Mg2Cd2Zn2Te5Se [C2, No. 5] by PBEsol -> polycrystalline longitudinal sound velocity 3.564 km s⁻¹, polycrystalline shear wave velocity 1.756 km s⁻¹, Debye characteristic temperature from elastic data 187.8 K
LaAgSn [F-43m, No. 216] by PET-OMAD-S (machine-learned potential) -> polycrystalline longitudinal sound velocity 3.450 km s⁻¹, polycrystalline shear wave velocity 1.489 km s⁻¹, Debye characteristic temperature from elastic data 166.1 K
TiAl3N4 [Pm-3m, No. 221] by r2SCAN -> polycrystalline longitudinal sound velocity 11.28 km s⁻¹, polycrystalline shear wave velocity 6.968 km s⁻¹, Debye characteristic temperature from elastic data 1114 K
ZrTiZnN [P2/m, No. 10] by HSE06 -> polycrystalline longitudinal sound velocity 6.369 km s⁻¹, polycrystalline shear wave velocity 3.710 km s⁻¹, Debye characteristic temperature from elastic data 500.3 K
BaCaGe2O6 [Fm-3m, No. 225] by MACE-MPA-0 (machine-learned potential) -> polycrystalline longitudinal sound velocity 7.340 km s⁻¹, polycrystalline shear wave velocity 4.369 km s⁻¹, Debye characteristic temperature from elastic data 632.4 K
MgPd2Cu [Fm-3m, No. 225] by PET-OMat-S (machine-learned potential) -> polycrystalline longitudinal sound velocity 4.534 km s⁻¹, polycrystalline shear wave velocity 2.218 km s⁻¹, Debye characteristic temperature from elastic data 303.2 K
CsRbPb2I6 [Pmn21, No. 31] by PBEsol -> polycrystalline longitudinal sound velocity 2.015 km s⁻¹, polycrystalline shear wave velocity 1.086 km s⁻¹, Debye characteristic temperature from elastic data 103.2 K
TiNbMn2 [P4/mmm, No. 123] by PBEsol -> polycrystalline longitudinal sound velocity 6.483 km s⁻¹, polycrystalline shear wave velocity 3.309 km s⁻¹, Debye characteristic temperature from elastic data 465.9 K